First-principles data

Calculations on Rb<sub>2</sub>GeSe<sub>3</sub> (space group #12) with PBE0@PBE yield a calculated minimum direct band gap of 3.238 eV.